gaseous CaBr2, name: calcium dibromide; ωB97X-D3(BJ); Ca-Br distance (center to ligand) 2.598 Å; Br-Ca-Br angle 180 degrees